Simulation summary

Compound, Space group, Case, Method, Result
PdAl, P213, "Ni substituting for Al, 1 in 16", DFT (PBEsol), density of states within about 0.4 eV of the Fermi energy 0.394 states/eV per atom
Sc2NiIn8, "P4/mmm, no. 123", "V_{Sc}^0, 33-atom cell", r2SCAN meta-GGA, density of states within about 0.4 eV of the Fermi energy 0.386 states/eV per atom
Mg2LaCo9, "C2/m, no. 12", -, DFT (PBEsol), density of states within about 0.4 eV of the Fermi energy 1.243 states/eV per atom; degree of spin polarisation around EF -63.48 %; max. atomic spin moment ms 1.490 μ_B
Mg14ZnSi, "P-6m2, no. 187", "V_{Mg}^0 (next to 10 Mg and 2 Zn), 32-atom cell", r2SCAN meta-GGA, density of states within about 0.4 eV of the Fermi energy 0.369 states/eV per atom
rhombohedral MoB2, -, -, TM, density of states within about 0.4 eV of the Fermi energy 0.297 states/eV per atom
BaSr2Ca3, "P4/mmm, no. 123", -, r2SCAN+SOC, density of states within about 0.4 eV of the Fermi energy 1.408 states/eV per atom
Fe2Co5Si, Pbam, "neutral Si-on-Fe antisite, 32-atom cell", r2SCAN meta-GGA, density of states within about 0.4 eV of the Fermi energy 0.589 states/eV per atom; degree of spin polarisation around EF -39.26 %; net μ_spin per cell 48.26 μ_B; max. atomic spin moment ms 3.035 μ_B
Mg3ScPt12, "P4/mmm, no. 123", "V_{Pt}^0 (site 2 of 5), 32-atom cell", r2SCAN meta-GGA, density of states within about 0.4 eV of the Fermi energy 0.725 states/eV per atom
Pt9CuZn2, "P4/mmm, no. 123", "Ga_{Zn}, 1 in 8", r2SCAN+SOC, density of states within about 0.4 eV of the Fermi energy 0.744 states/eV per atom
FePt2Zn, "P4/mmm, no. 123", "Mn_{Fe}, 1 in 8", r2SCAN meta-GGA, density of states within about 0.4 eV of the Fermi energy 0.414 states/eV per atom; degree of spin polarisation around EF -43.40 %; net μ_spin per cell 30.19 μ_B; max. atomic spin moment ms 4.029 μ_B
HfZr2Rh2NiAl3, Cm, "neutral Hf-on-Rh antisite, 27-atom cell", optB88-vdW, density of states within about 0.4 eV of the Fermi energy 0.556 states/eV per atom
MgZr3N, "Pm-3m, no. 221", "Mg_{Zr}^0, 35-atom cell", HSE06 hybrid DFT, density of states within about 0.4 eV of the Fermi energy 0.411 states/eV per atom